r2SCAN+rVV10 gives the reaction O-H* + Ru(PhEt)(Et-chd) → O-Ru(PhEt)(Et-chd·H)* (Ru(PhEt)(Et-chd) = (1-ethyl-1,4-cyclohexadiene)(ethylbenzene)ruthenium) at a full inhibitor layer of trimethoxy(propyl)silane (bound by Si(nPr)(OMe)3 + H* → SiC5H13O2* + CH4O; 2.8 per nm²) on amorphous SiO2 surface bearing 4.1 OH groups per nm² (1.45 nm² surface unit cell) (remark: not checked against measurements; a structure isn't fully relaxed; from a constrained structure, not a true saddle; one patch of a glass that a learned potential made; the slab has a lower form) a transition-state energy (relative to the separated reactants) of 5.41 eV and a shift of the transition-state energy by the inhibitor (inhibited less uninhibited surface, each at its best site) of 6.21 eV.